First-principles data

With DFT-PBEsol, we obtain for In₃Ga₄AlP₈ in Pm, No. 6 (+4.5% shear strain between [100] and [010]) a conduction-band effective mass of 0.12 m0.

Calculations on aluminum sulfide in Imm2, No. 44 with TASK yield a conduction-band effective mass of 0.42 m0.

Calculations on silicon monoselenide in P6₃mc, No. 186 with RPA@r²SCAN yield a total energy with respect to the Cmc21 structure of 676.3 meV atom⁻¹.

Calculations on hcp palladium in P6₃/mmc, No. 194 with MGGAC yield a calculated band-gap energy of 0.0 eV. Experimentally, Pd (phase not stated) has a band gap of 0 eV (a metal, no gap).

Calculations on Mn₂V₃Pt₂Ni₃ in P4/mmm, No. 123 with AM05 yield a density of states within about 0.2 eV of the Fermi energy of 1.059 states/eV per atom, a spin polarisation of the electronic states near the Fermi level of -12.62 % and a maximum atom-resolved spin moment of 3.091 μ_B.

With PBEsol+DMFT, we obtain for NbIrGa₅ in P4/mmm, No. 123 a largest lasting magnetic moment of any d shell in the paramagnetic regime of 0.247 μ_B, a largest instantaneous d-electron local moment of 1.758 μ_B and a mass enhancement m*/m of 1.102.

With r²SCAN+rVV10, we obtain for GeIn4STe6 in P-3m1 (-3% biaxial strain in the (0001) plane) a calculated band-gap energy of 0.0 eV.

With PBEsol+SOC, we obtain for CsCl-type cobalt monosilicide in Pm-3m, No. 221 (+1% uniaxial strain along [111], other dimensions held) a total magnetic moment per atom of 0.2 Bohr magnetons per atom.

With r²SCAN+rVV10, we obtain for YTiNi in Pnma, No. 62 (on the lattice of ScTiNi) a calculated band-gap energy of 0.0 eV.

With PBEsol+D3(BJ), we obtain for silicon tetrachloride in I-43m, No. 217 (at 0.5 GPa) a direction-averaged hole mass mh (harmonic mean) of 2.219 m0.

Calculations on C22H12S2 in P21 (+4.5% shear strain between [010] and [100]) with rVV10 (remark: doubtful: the cells may differ in a second way, such as a distortion that only some of them made, so their differences needn't come from the stated change) yield a calculated Eg (direct) of 1.352 eV.

With DFT-PBEsol, we obtain for MgFe2O4 in Imma an E_f of -1.7 eV/atom. As measured, MgFe2O4 (magnesioferrite, Fd-3m) has a formation enthalpy of -1427 kJ/mol, or -2.1135 eV/atom (298.15 K).

Calculations on Nb2SeS in Cm (+1% biaxial strain in the (001) plane) with PET-MAD-S 1.6 (machine-learned potential) yield a V/N of 17 Å³ per atom.

With PBEsol+SOC, we obtain for AgLiMnAsTe4 in I-4 a total magnetic moment per atom of 0.5 Bohr magnetons per atom.

With DFT-HSE06, we obtain for SrCaMgPAs in Cmc21 (+1.2% biaxial strain in the (100) plane) a calculated Eg (direct) of 2.186 eV, a ΔE vs. the undeformed cell of 1.877 meV atom⁻¹ and a mean in-plane stress σ∥ (positive = tensile) of 1.020 GPa.

With rMS-RPBEl, we obtain for Al₃B₄P₅As₂ in Imm2, No. 44 (+1.5% biaxial strain in the (010) plane, other dimensions held) a calculated Eg (direct) of 0.298 eV.

Calculations on ordered ZnSe₀.₂Te₀.₈ in I-4m2, No. 119 with SevenNet-l3i5 (machine-learned potential) (remark: without LO-TO splitting) yield a highest phonon wavenumber at q = 0 (without LO–TO splitting) of 191 1/cm.

With DFT-PBEsol, we obtain for HfTiIr₄Zn₂ in P4/mmm, No. 123 (P4/mmm order with 100% unlike pairs) a calculated band-gap energy of 0.0 eV.

With MACE-MPA-0 (machine-learned potential), we obtain for Co₆CuNi₅ in Immm, No. 71 (remark: without LO-TO splitting) a highest phonon wavenumber at q = 0 (without LO–TO splitting) of 247 1/cm.

Calculations on ZrIrCo₄ in F-43m, No. 216 (+1.5% uniaxial strain along [001], other dimensions held) with DFT-PBEsol yield a total magnetic moment per atom of 1.0 Bohr magnetons per atom.

Calculations on VPtSe₂Te₂ in P-3m1, No. 164 with rVV10 yield a bulk modulus of 46 GPa.

With DFT-HSE06, we obtain for a 2D form of plutonium triiodide (remark: doubtful) a CBM depth below vacuum of 3.9 eV.

Calculations on ordered TiTe₀.₅Se₀.₅ in P-6m2, No. 187 with DFT-r2SCAN yield a density of states within about 0.2 eV of the Fermi energy of 0.655 states/eV per atom and an average Fermi velocity of 2.021 10⁵ m/s.

Calculations on Ag₃InP₂O₈ in C2/m, No. 12 (+3% biaxial strain in the (001) plane) with DFT-r2SCAN yield a calculated band-gap energy of 1.6 eV.